Calculated properties

Crystal & Space group & Functional & Result \\
\hline
ordered Sn₀.₆Si₀.₃Ge₀.₁ & R3m & HSE06 & theoretical smallest direct gap 0.161 eV \\
SrPt₂ZnCd & I4̄m2 & optPBE-vdW & volume 22.1 Å³ per atom \\